CuBeP (P4/nmm) by r2SCAN → calculated least direct gap 1.13 eV